Simulation summary

- Au3Ag2In2Si3 (Pm, #6): WC calculated energy gap 0.00 eV